Simulation summary

Formula, Space group, Theory, Result
Cs2Se, Fdd2, rev-vdW-DF2, energy of formation -1.06 eV/atom
GaLa2MnO6, P21/c, r2SCAN+U, density 6.87 g/cm³